Relaxed structures from a DFT study of a Si vacancy near the interface of SiO2 on Si(001) (model 3)

They can include metastable forms and reference structures, such as a clean host or a free molecule. Learned potentials proposed many of the starting structures, and made any amorphous part.

A periodic cell (H6O69Si132, charge -2), relaxed in r2SCAN:
207
Lattice="10.8886 0 0 0 10.8886 0 0.5359 0.1607 30.0152" pbc="T T T"
O 2.773 8.158 0.17
O 8.284 2.664 0.267
Si 1.623 7.065 0.649
Si 4.372 4.08 0.677
Si 3.892 9.278 0.667
Si 1.252 1.251 0.773
Si 7.212 1.527 0.815
Si 7.404 7.334 0.824
Si 9.098 9.063 0.781
Si 9.398 3.732 0.869
Si 2.782 5.375 1.892
Si 8.286 5.468 2.019
Si 0.047 8.164 2.008
Si 5.523 8.172 1.998
Si 2.784 10.874 2.025
Si 5.638 2.733 2.098
Si 8.252 10.803 2.139
Si 10.881 2.57 2.229
Si 4.157 6.731 3.333
Si 4.188 1.347 3.374
Si 1.446 4.049 3.364
Si 9.669 6.75 3.426
Si 1.398 9.519 3.405
Si 6.948 4.104 3.465
Si 6.795 9.525 3.461
Si 9.579 1.213 3.578
Si 2.812 2.698 4.735
Si 2.76 8.104 4.726
Si 8.232 8.125 4.748
Si 8.238 2.656 4.848
Si 0.114 5.388 4.787
Si 5.524 5.438 4.768
Si 5.482 10.886 4.818
Si 10.968 10.785 4.889
Si 1.454 1.332 6.13
Si 9.638 4.025 6.147
Si 4.169 4.064 6.106
Si 6.887 6.788 6.146
Si 4.115 9.479 6.108
Si 6.87 1.287 6.219
Si 1.397 6.777 6.181
Si 9.562 9.435 6.21
Si 5.521 2.715 7.486
Si 10.982 2.658 7.515
Si 2.819 5.426 7.479
Si 8.275 5.401 7.479
Si 5.512 8.175 7.485
Si 2.773 10.841 7.489
Si 10.842 8.058 7.619
Si 8.192 10.745 7.62
Si 4.15 1.355 8.798
Si 1.48 4.042 8.822
Si 6.891 4.079 8.831
Si 4.198 6.777 8.838
Si 9.599 1.292 8.88
Si 1.392 9.478 8.85
Si 9.408 6.731 9.061
Si 6.857 9.318 9.054
Si 5.518 10.928 10.142
Si 2.881 2.743 10.189
Si 8.276 2.737 10.205
Si 11.011 5.398 10.154
Si 5.777 5.65 10.184
Si 2.836 8.178 10.184
Si 10.903 10.771 10.249
Si 7.62 7.532 10.811
Si 1.491 1.329 11.494
Si 6.873 1.387 11.54
Si 4.344 4.185 11.455
Si 1.486 6.772 11.51
Si 9.415 9.299 11.473
Si 4.19 9.606 11.531
Si 9.69 4.087 11.566
Si 5.831 8.282 12.545
Si 8.363 5.692 12.675
Si 2.977 5.488 12.834
Si 10.958 8.121 12.815
Si 8.25 10.854 12.802
Si 2.861 0.073 12.934
Si 11.095 2.719 12.851
Si 5.599 2.841 12.937
Si 9.636 1.331 14.049
Si 4.461 6.964 14.005
Si 1.463 9.456 14.089
Si 1.621 4.092 14.181
Si 7.063 4.301 14.166
Si 6.885 9.559 14.212
Si 4.233 1.468 14.341
Si 9.692 6.795 14.292
Si 8.401 2.768 15.434
Si 2.938 8.188 15.38
Si 10.924 10.763 15.362
Si 11.151 5.422 15.544
Si 5.824 5.803 15.547
Si 8.285 8.226 15.589
Si 5.604 10.948 15.638
Si 3.08 3.016 15.73
O 1.101 0.879 16.113
Si 10.144 3.679 16.724
Si 7.296 1.226 16.843
Si 4.272 4.692 16.784
Si 1.862 6.609 16.786
Si 4.037 9.643 16.831
Si 9.411 9.799 16.851
Si 0.848 2.043 17.205
O 2.361 2.649 17.226
Si 6.946 7.156 17.208
O 8.386 0.101 17.373
O 3.079 5.673 17.382
H 3.089 10.517 17.581
O 5.082 4.099 18.08
H 9.751 4.053 18.098
O 1.115 7.303 18.078
O 6.794 2.049 18.178
O 9.985 9.052 18.215
Si 5.407 8.545 18.331
O 0.337 1.28 18.552
Si 6.353 3.459 18.825
O 7.612 4.488 18.913
O 9.613 6.476 18.92
Si 10.662 7.726 18.863
Si 8.029 6.065 19.087
O 6.025 9.819 19.215
O 4.788 7.54 19.506
Si 10.925 1.261 20.124
O 5.849 3.165 20.328
O 11.117 8.144 20.372
O 9.336 1.19 20.506
O 4.689 0.811 20.7
O 0.655 2.617 20.723
O 7.768 6.35 20.701
Si 5.668 10.414 20.676
O 0.705 10.795 20.738
O 3.263 2.967 20.981
Si 4.591 7.688 21.104
Si 4.738 2.362 21.166
Si 10.946 9.43 21.329
O 1.612 4.972 21.424
O 7.04 10.904 21.361
O 3.075 7.264 21.488
O 4.924 9.228 21.513
Si 8.607 0.225 21.595
Si 1.804 3.351 21.572
O 9.354 9.677 21.556
O 5.557 6.717 21.963
Si 7.05 6.131 22.137
Si 2.364 6.083 22.326
O 6.994 4.572 22.617
O 5.229 2.53 22.709
O 0.755 9.155 22.756
O 8.779 0.864 23.068
O 1.584 2.825 23.084
O 3.497 5.246 23.13
O 7.763 6.957 23.346
O 1.378 6.712 23.438
Si 6.22 3.493 23.555
H 2.035 3.247 23.822
Si 0.679 8.075 23.948
O 10.052 7.726 24.316
O 7.235 2.539 24.377
Si 8.092 1.17 24.488
O 5.35 4.313 24.655
Si 3.937 5.087 24.666
Si 8.594 7.207 24.712
O 7.157 10.794 24.941
O 1.397 8.673 25.249
O 2.754 4.185 25.333
O 4.064 6.535 25.355
O 9.305 1.409 25.531
O 8.707 5.804 25.535
O 7.944 8.359 25.661
O 5.423 8.801 25.75
Si 6.865 9.54 25.941
H 2.851 10.608 25.968
O 0.744 2.666 26.162
Si 4.533 7.629 26.455
Si 2.139 9.428 26.471
Si 2.02 3.543 26.629
Si 10.143 2.206 26.654
O 9.339 3.583 26.983
Si 8.949 5.163 27.008
O 3.222 8.356 27.072
O 3.096 2.588 27.356
O 5.263 4.12 27.437
O 6.902 10.156 27.444
O 1.597 4.753 27.601
O 5.385 6.804 27.568
O 1.051 9.909 27.57
O 10.16 5.996 27.717
O 5.342 1.407 27.766
O 7.577 5.321 27.837
O 10.336 1.155 27.878
Si 4.545 2.786 28.046
Si 5.997 5.407 28.134
Si 6.118 0.19 28.529
Si 0.547 5.484 28.595
Si 10.994 10.733 28.602
O 9.882 9.721 29.213
O 1.347 6.68 29.322
O 5.062 10.144 29.327
H 7.649 7.26 29.403
O 7.179 0.89 29.512
O 4.391 3.084 29.625
O 10.867 4.394 29.63
O 5.741 5.312 29.732
H 2.328 2.37 29.817
O 0.949 0.319 29.885

A periodic cell (H6O69Si132, charge -3, net moment 1 μB), relaxed in r2SCAN:
207
Lattice="10.8886 0 0 0 10.8886 0 0.5359 0.1607 30.0152" pbc="T T T"
O 2.826 8.171 0.153
O 8.328 2.676 0.253
Si 1.675 7.083 0.648
Si 4.426 4.088 0.681
Si 3.945 9.291 0.663
Si 1.313 1.275 0.772
Si 7.258 1.539 0.814
Si 7.478 7.355 0.812
Si 9.166 9.082 0.794
Si 9.434 3.747 0.868
Si 2.838 5.39 1.882
Si 8.336 5.482 2.019
Si 0.12 8.187 2.018
Si 5.597 8.191 1.978
Si 2.85 10.893 2.019
Si 5.693 2.743 2.105
Si 8.305 10.82 2.139
Si 10.924 2.585 2.217
Si 1.501 4.055 3.348
Si 4.246 6.742 3.304
Si 4.257 1.346 3.391
Si 9.723 6.772 3.417
Si 1.489 9.538 3.412
Si 7.008 4.11 3.472
Si 6.855 9.538 3.467
Si 9.632 1.234 3.575
Si 2.869 2.712 4.729
Si 2.918 8.148 4.707
Si 0.177 5.404 4.764
Si 5.59 5.454 4.766
Si 8.296 8.139 4.754
Si 8.274 2.644 4.864
Si 0.142 10.805 4.868
Si 5.558 10.891 4.853
Si 1.515 1.344 6.123
Si 9.69 4.035 6.119
Si 4.234 4.066 6.104
Si 1.556 6.787 6.077
Si 6.899 6.843 6.155
Si 4.286 9.441 6.199
Si 9.601 9.504 6.193
Si 6.971 1.236 6.284
Si 8.307 5.431 7.418
Si 0.149 8.122 7.418
Si 5.573 2.696 7.48
Si 11.018 2.678 7.494
Si 2.894 5.452 7.47
Si 2.882 10.868 7.461
Si 5.823 8.325 7.689
Si 8.136 10.57 7.772
Si 4.221 1.346 8.845
Si 9.592 1.291 8.779
Si 1.482 4.096 8.788
Si 6.942 4.091 8.805
Si 9.612 6.845 8.775
Si 4.274 6.873 8.759
Si 1.471 9.523 8.791
Si 8.089 8.419 9.719
Si 5.688 10.813 9.995
Si 2.856 2.747 10.144
Si 5.589 5.489 10.14
Si 10.986 5.462 10.121
Si 2.872 8.204 10.144
Si 8.27 2.699 10.168
Si 10.997 10.889 10.153
Si 6.986 6.962 11.347
Si 9.507 9.486 11.335
Si 4.214 9.683 11.438
Si 1.493 1.377 11.486
Si 6.782 1.381 11.471
Si 4.232 4.12 11.5
Si 9.635 4.11 11.497
Si 1.479 6.813 11.466
Si 10.89 8.136 12.73
Si 5.561 8.263 12.718
Si 8.181 10.868 12.723
Si 11.026 2.737 12.818
Si 2.884 5.486 12.842
Si 8.269 5.536 12.806
Si 5.546 2.802 12.945
Si 2.83 10.943 12.902
Si 9.559 1.329 14.01
Si 4.269 6.94 14.134
Si 1.372 9.471 14.055
Si 1.543 4.083 14.178
Si 9.628 6.823 14.249
Si 6.86 9.551 14.186
Si 4.173 1.44 14.338
Si 6.935 4.222 14.262
Si 10.841 10.776 15.338
Si 2.777 8.211 15.445
Si 8.332 2.714 15.455
Si 11.067 5.425 15.523
Si 5.737 5.797 15.6
Si 8.234 8.224 15.586
Si 5.557 10.925 15.626
Si 3.022 3.002 15.718
O 1.027 0.875 16.103
Si 10.068 3.675 16.71
Si 4.188 4.671 16.814
Si 1.761 6.596 16.816
Si 3.974 9.647 16.84
Si 7.234 1.187 16.866
Si 9.357 9.793 16.854
Si 0.782 2.046 17.187
O 2.296 2.64 17.219
Si 6.883 7.17 17.211
O 2.979 5.647 17.39
O 8.312 10.949 17.418
H 3.085 10.57 17.606
H 9.676 4.044 18.087
O 4.97 4.062 18.126
O 1.041 7.245 18.143
O 6.714 2.033 18.183
O 9.945 9.037 18.212
Si 5.354 8.556 18.338
O 11.166 1.292 18.544
Si 6.27 3.441 18.834
O 7.518 4.487 18.903
O 9.531 6.464 18.927
Si 10.585 7.707 18.886
Si 7.946 6.061 19.082
O 5.96 9.832 19.231
O 4.759 7.538 19.519
Si 10.884 1.258 20.115
O 5.809 3.14 20.352
O 11.026 8.131 20.398
O 9.296 1.188 20.502
O 0.626 2.601 20.733
O 7.707 6.341 20.702
Si 5.63 10.406 20.702
O 0.663 10.784 20.714
O 4.641 0.794 20.757
O 3.229 2.954 21.026
Si 4.561 7.676 21.116
Si 4.705 2.349 21.206
Si 10.908 9.433 21.339
O 1.579 4.963 21.423
O 7.01 10.899 21.372
O 3.039 7.26 21.487
O 4.905 9.21 21.541
Si 8.573 0.242 21.609
Si 1.763 3.343 21.59
O 9.326 9.699 21.609
O 5.514 6.696 21.98
Si 7.013 6.119 22.146
Si 2.33 6.076 22.324
O 6.981 4.558 22.618
O 5.211 2.523 22.742
O 0.765 9.166 22.744
O 8.746 0.923 23.061
O 1.524 2.838 23.106
O 3.464 5.247 23.13
O 7.73 6.949 23.349
O 1.338 6.706 23.427
Si 6.206 3.496 23.575
H 1.984 3.259 23.841
Si 0.664 8.084 23.933
O 10.022 7.766 24.262
O 7.213 2.553 24.418
Si 8.092 1.194 24.504
O 5.341 4.345 24.652
Si 3.923 5.107 24.664
Si 8.588 7.213 24.698
O 7.178 10.798 24.936
O 1.383 8.655 25.243
O 2.754 4.196 25.333
O 4.059 6.561 25.336
O 9.322 1.436 25.523
O 8.751 5.814 25.513
O 7.942 8.355 25.658
O 5.43 8.82 25.75
Si 6.878 9.549 25.944
H 2.854 10.596 25.897
O 0.767 2.676 26.177
Si 4.539 7.644 26.449
Si 2.141 9.436 26.443
Si 2.044 3.554 26.645
Si 10.159 2.223 26.66
O 9.357 3.604 26.973
Si 8.983 5.188 26.998
O 3.225 8.373 27.055
O 3.135 2.603 27.352
O 5.301 4.133 27.421
O 6.939 10.169 27.438
O 1.063 9.945 27.529
O 1.633 4.772 27.605
O 5.39 6.811 27.551
O 5.384 1.419 27.744
O 10.201 6.016 27.697
O 7.601 5.363 27.803
O 10.342 1.171 27.876
Si 4.59 2.797 28.04
Si 6.025 5.423 28.125
Si 6.157 0.208 28.528
Si 0.58 5.51 28.598
Si 11.034 10.761 28.598
O 9.94 9.743 29.219
O 1.383 6.705 29.317
O 5.098 10.157 29.306
H 7.734 7.287 29.386
O 7.221 0.911 29.499
O 4.455 3.091 29.616
O 10.89 4.413 29.612
O 5.787 5.323 29.719
O 1.034 0.358 29.838
H 2.385 2.414 29.834

A periodic cell (H6O69Si132, charge -4), relaxed in r2SCAN:
207
Lattice="10.8886 0 0 0 10.8886 0 0.5359 0.1607 30.0152" pbc="T T T"
O 2.789 8.176 0.154
O 8.304 2.678 0.257
Si 4.39 4.089 0.694
Si 1.644 7.089 0.666
Si 3.909 9.288 0.686
Si 1.293 1.29 0.794
Si 7.234 1.547 0.83
Si 7.449 7.372 0.831
Si 9.13 9.088 0.784
Si 9.408 3.744 0.893
Si 2.799 5.388 1.89
Si 8.303 5.487 2.014
Si 0.062 8.187 2.015
Si 5.549 8.184 1.988
Si 2.81 10.889 2.031
Si 5.661 2.75 2.107
Si 8.273 10.812 2.138
Si 10.894 2.58 2.236
Si 4.19 6.748 3.312
Si 4.211 1.362 3.383
Si 1.462 4.061 3.367
Si 9.687 6.762 3.428
Si 1.425 9.533 3.408
Si 6.976 4.13 3.457
Si 6.811 9.538 3.461
Si 9.59 1.229 3.584
Si 2.834 2.717 4.734
Si 2.812 8.12 4.7
Si 8.252 8.14 4.745
Si 8.26 2.696 4.836
Si 0.139 5.406 4.79
Si 5.543 5.453 4.768
Si 5.508 10.905 4.824
Si 0.098 10.8 4.886
Si 1.472 1.347 6.131
Si 4.19 4.079 6.116
Si 4.146 9.486 6.115
Si 6.897 1.331 6.209
Si 9.65 4.053 6.156
Si 1.457 6.801 6.156
Si 6.906 6.802 6.154
Si 9.585 9.447 6.207
Si 5.547 2.74 7.5
Si 10.996 2.675 7.516
Si 2.847 5.446 7.488
Si 8.299 5.432 7.499
Si 5.54 8.188 7.503
Si 2.794 10.853 7.49
Si 10.896 8.054 7.579
Si 8.201 10.778 7.595
Si 4.169 1.366 8.806
Si 1.491 4.059 8.83
Si 1.404 9.49 8.842
Si 9.615 1.3 8.875
Si 6.9 4.117 8.859
Si 4.232 6.779 8.865
Si 9.459 6.808 9.029
Si 6.913 9.355 9.034
Si 10.997 5.413 10.141
Si 5.527 10.914 10.142
Si 2.883 2.745 10.198
Si 8.28 2.738 10.201
Si 2.839 8.181 10.18
Si 5.798 5.669 10.264
Si 10.913 10.778 10.253
Si 7.633 7.557 10.755
Si 9.411 9.294 11.397
Si 1.489 1.331 11.483
Si 6.87 1.381 11.538
Si 4.338 4.181 11.452
Si 1.48 6.766 11.504
Si 4.194 9.592 11.54
Si 9.671 4.101 11.566
Si 5.789 8.206 12.544
Si 8.28 5.653 12.676
Si 11.074 2.711 12.836
Si 2.963 5.478 12.837
Si 10.923 8.106 12.784
Si 8.238 10.819 12.775
Si 5.585 2.827 12.938
Si 2.842 10.947 12.925
Si 9.61 1.311 14.033
Si 4.41 6.973 14.032
Si 1.429 9.434 14.075
Si 1.599 4.081 14.175
Si 7.058 4.258 14.189
Si 6.852 9.525 14.182
Si 4.221 1.446 14.335
Si 9.656 6.76 14.257
Si 10.894 10.745 15.349
Si 2.88 8.175 15.411
Si 8.377 2.721 15.454
Si 11.127 5.415 15.54
Si 5.798 5.781 15.54
Si 8.268 8.203 15.566
Si 5.597 10.924 15.636
Si 3.068 3.001 15.714
O 1.075 0.84 16.129
Si 10.126 3.66 16.715
Si 4.255 4.672 16.779
Si 1.837 6.581 16.804
Si 4.017 9.633 16.835
Si 9.391 9.763 16.841
Si 7.289 1.182 16.861
Si 0.834 2.031 17.188
O 2.35 2.624 17.218
Si 6.926 7.139 17.194
O 3.063 5.646 17.396
O 8.364 10.935 17.413
H 3.107 10.514 17.626
H 9.748 4.018 18.102
O 5.059 4.059 18.082
O 1.106 7.238 18.134
O 6.788 2.012 18.207
O 9.985 9.016 18.209
Si 5.395 8.528 18.319
O 0.338 1.291 18.563
Si 6.335 3.432 18.82
O 7.586 4.47 18.93
O 9.587 6.448 18.942
Si 10.642 7.691 18.87
Si 7.997 6.053 19.077
O 6.011 9.798 19.227
O 4.782 7.527 19.515
Si 10.912 1.251 20.122
O 5.829 3.151 20.334
O 11.079 8.121 20.39
O 9.321 1.176 20.503
O 4.674 0.792 20.722
O 7.743 6.345 20.703
Si 5.656 10.396 20.679
O 0.687 10.779 20.734
O 0.634 2.592 20.767
O 3.247 2.943 21.007
Si 4.582 7.676 21.105
Si 4.729 2.346 21.175
Si 10.929 9.417 21.329
O 1.601 4.955 21.433
O 7.027 10.891 21.373
O 3.062 7.256 21.491
O 4.914 9.214 21.528
Si 8.593 0.221 21.597
Si 1.79 3.334 21.593
O 9.341 9.674 21.583
O 5.537 6.705 21.98
Si 7.036 6.126 22.138
Si 2.352 6.074 22.326
O 6.991 4.566 22.62
O 5.225 2.521 22.718
O 0.759 9.154 22.752
O 8.768 0.882 23.062
O 1.578 2.831 23.115
O 3.485 5.243 23.134
O 1.362 6.702 23.434
O 7.745 6.952 23.353
Si 6.215 3.49 23.558
H 2.025 3.269 23.846
Si 0.673 8.073 23.941
O 10.039 7.738 24.292
O 7.23 2.544 24.389
Si 8.102 1.183 24.493
O 5.347 4.318 24.652
Si 3.939 5.101 24.669
Si 8.59 7.211 24.71
O 7.179 10.802 24.951
O 1.392 8.658 25.246
O 2.757 4.213 25.347
O 4.084 6.557 25.335
O 9.329 1.436 25.513
O 8.725 5.814 25.533
O 7.951 8.365 25.664
O 5.437 8.817 25.755
H 2.871 10.589 25.903
Si 6.88 9.552 25.958
O 0.761 2.691 26.164
Si 2.15 9.434 26.45
Si 4.547 7.639 26.453
Si 2.036 3.562 26.65
Si 10.159 2.227 26.653
O 9.347 3.599 26.971
Si 8.969 5.181 27.014
O 3.23 8.364 27.056
O 3.122 2.601 27.35
O 5.289 4.128 27.428
O 1.075 9.953 27.534
O 6.921 10.167 27.455
O 1.615 4.766 27.623
O 5.395 6.807 27.556
O 10.188 6.008 27.706
O 5.361 1.411 27.752
O 7.592 5.344 27.828
O 10.35 1.175 27.865
Si 4.573 2.793 28.048
Si 6.013 5.415 28.142
Si 6.134 0.205 28.548
Si 0.562 5.503 28.619
Si 11.037 10.769 28.601
O 9.938 9.755 29.21
O 1.365 6.703 29.326
O 5.075 10.16 29.33
H 7.685 7.287 29.41
O 7.194 0.922 29.51
O 4.431 3.091 29.619
O 10.867 4.412 29.635
O 5.755 5.322 29.73
O 1.029 0.377 29.838
H 2.366 2.441 29.868

A periodic cell (H6O69Si132, charge -4), relaxed in r2SCAN:
207
Lattice="10.8886 0 0 0 10.8886 0 0.5359 0.1607 30.0152" pbc="T T T"
O 2.837 8.214 0.154
O 8.341 2.728 0.257
Si 4.436 4.133 0.7
Si 1.688 7.131 0.669
Si 3.951 9.329 0.689
Si 1.335 1.332 0.784
Si 7.277 1.593 0.835
Si 7.506 7.424 0.847
Si 9.189 9.141 0.795
Si 9.449 3.787 0.896
Si 2.85 5.436 1.899
Si 2.857 0.048 2.02
Si 8.363 5.54 2.019
Si 0.119 8.242 2.021
Si 5.602 8.241 1.991
Si 5.713 2.805 2.119
Si 8.332 10.868 2.141
Si 0.052 2.623 2.226
Si 4.256 6.799 3.323
Si 4.254 1.408 3.38
Si 1.507 4.102 3.365
Si 9.742 6.825 3.431
Si 1.493 9.583 3.415
Si 7.025 4.203 3.466
Si 6.875 9.59 3.461
Si 9.635 1.298 3.594
Si 2.88 2.763 4.735
Si 2.913 8.188 4.707
Si 8.311 8.198 4.742
Si 5.565 0.072 4.817
Si 8.326 2.8 4.839
Si 0.195 5.46 4.785
Si 5.603 5.517 4.794
Si 0.155 10.859 4.864
Si 1.52 1.393 6.128
Si 4.238 4.125 6.116
Si 1.556 6.843 6.115
Si 6.946 1.427 6.164
Si 9.704 4.153 6.19
Si 6.977 6.871 6.178
Si 4.252 9.537 6.152
Si 9.652 9.512 6.184
Si 0.151 2.733 7.505
Si 5.59 2.789 7.503
Si 2.903 5.486 7.495
Si 0.147 8.134 7.501
Si 2.855 10.895 7.479
Si 8.28 10.915 7.516
Si 8.382 5.566 7.574
Si 5.68 8.269 7.579
Si 4.206 1.399 8.807
Si 1.53 4.092 8.832
Si 1.451 9.565 8.839
Si 9.692 1.343 8.869
Si 6.978 4.152 8.855
Si 4.275 6.856 8.867
Si 9.664 6.989 9.033
Si 7.104 9.549 9.04
Si 5.553 0.053 10.146
Si 2.855 2.713 10.2
Si 8.288 2.718 10.202
Si 11.035 5.437 10.15
Si 5.692 5.553 10.246
Si 2.823 8.187 10.184
Si 10.812 10.676 10.258
Si 8.892 8.778 10.78
Si 1.429 1.264 11.431
Si 4.267 4.113 11.511
Si 9.674 4.09 11.54
Si 1.476 6.771 11.543
Si 7.149 7.003 11.476
Si 4.19 9.586 11.518
Si 6.873 1.371 11.57
Si 10.735 8.094 12.592
Si 8.206 10.609 12.56
Si 11.024 2.635 12.813
Si 5.584 8.192 12.787
Si 2.895 5.427 12.87
Si 8.292 5.466 12.888
Si 2.773 10.886 12.905
Si 5.534 2.761 12.961
Si 9.521 1.154 13.898
Si 1.289 9.344 13.975
Si 1.526 4.013 14.177
Si 4.256 6.88 14.17
Si 6.859 9.543 14.2
Si 4.154 1.377 14.333
Si 6.956 4.133 14.293
Si 9.677 6.778 14.267
Si 10.827 10.687 15.294
Si 8.344 2.568 15.396
Si 2.721 8.145 15.431
Si 11.06 5.349 15.554
Si 5.743 5.729 15.614
Si 8.232 8.168 15.569
Si 3.015 2.948 15.705
Si 5.531 10.871 15.652
O 1.008 0.793 16.066
Si 10.049 3.567 16.676
Si 4.189 4.605 16.82
Si 1.759 6.519 16.833
Si 3.922 9.585 16.831
Si 9.356 9.723 16.838
Si 7.239 1.116 16.866
Si 0.776 1.962 17.152
O 2.291 2.554 17.198
Si 6.879 7.131 17.206
O 2.993 5.587 17.412
O 8.312 10.874 17.427
H 3.039 10.483 17.636
H 9.606 3.898 18.051
O 4.971 3.981 18.131
O 6.768 1.996 18.188
O 1.058 7.17 18.178
O 9.963 8.979 18.203
Si 5.328 8.511 18.318
O 11.191 1.225 18.535
Si 6.291 3.393 18.831
O 7.514 4.464 18.924
O 9.536 6.412 18.938
Si 10.593 7.653 18.888
Si 7.943 6.039 19.082
O 5.931 9.796 19.215
O 4.749 7.502 19.522
Si 10.905 1.216 20.101
O 5.838 3.091 20.356
O 11.018 8.091 20.408
O 9.317 1.157 20.494
O 0.652 2.557 20.727
O 7.709 6.34 20.707
Si 5.63 10.373 20.688
O 0.678 10.745 20.716
O 4.645 0.765 20.778
O 3.252 2.94 21.032
Si 4.557 7.651 21.114
Si 4.723 2.323 21.211
Si 10.915 9.399 21.339
O 7.022 10.861 21.343
O 1.582 4.933 21.432
O 3.033 7.242 21.495
O 4.909 9.183 21.541
Si 8.58 0.221 21.598
Si 1.778 3.312 21.586
O 9.339 9.68 21.628
O 5.508 6.674 21.986
Si 7.014 6.117 22.147
Si 2.327 6.054 22.328
O 6.992 4.555 22.619
O 0.78 9.139 22.744
O 5.225 2.513 22.751
O 8.732 0.924 23.043
O 1.542 2.81 23.106
O 3.469 5.237 23.135
O 1.333 6.679 23.436
O 7.715 6.953 23.361
Si 6.215 3.496 23.576
H 1.992 3.245 23.838
Si 0.665 8.063 23.936
O 10.017 7.761 24.254
O 7.229 2.566 24.423
Si 8.113 1.211 24.498
O 5.352 4.347 24.653
Si 3.941 5.122 24.667
Si 8.581 7.224 24.703
O 7.205 10.82 24.957
O 4.095 6.586 25.319
O 1.373 8.633 25.253
O 2.77 4.232 25.354
O 9.36 1.472 25.492
O 8.746 5.832 25.527
O 7.955 8.376 25.666
O 5.449 8.852 25.762
H 2.867 10.578 25.835
Si 6.898 9.575 25.967
O 0.788 2.717 26.18
Si 4.56 7.664 26.445
Si 2.152 9.44 26.425
Si 10.179 2.256 26.648
Si 2.063 3.589 26.666
O 9.367 3.628 26.969
Si 8.998 5.212 27.013
O 3.238 8.383 27.044
O 3.155 2.635 27.367
O 5.327 4.159 27.433
O 5.412 6.833 27.544
O 1.097 9.992 27.51
O 6.955 10.199 27.459
O 1.652 4.802 27.631
O 10.225 6.04 27.694
O 5.398 1.446 27.757
O 7.624 5.389 27.829
O 10.356 1.199 27.856
Si 4.61 2.828 28.059
Si 6.045 5.451 28.141
Si 6.174 0.242 28.554
Si 0.596 5.546 28.619
Si 11.069 10.806 28.589
O 9.984 9.789 29.212
O 1.402 6.743 29.331
O 5.116 10.194 29.331
H 7.749 7.339 29.424
O 7.229 0.965 29.52
O 4.478 3.13 29.631
O 10.897 4.458 29.632
O 5.792 5.368 29.731
O 1.079 0.43 29.806
H 2.41 2.496 29.873
